DFT results

Ag₆AsPS₈ in Pm by PBE+D3(BJ) (remark: doubtful: it includes the strain energy of another functional's geometry) -> alloy formation enthalpy from the Pmn21 parent compounds Ag₃PS₄ and Ag₃AsS₄ 1.085 meV/atom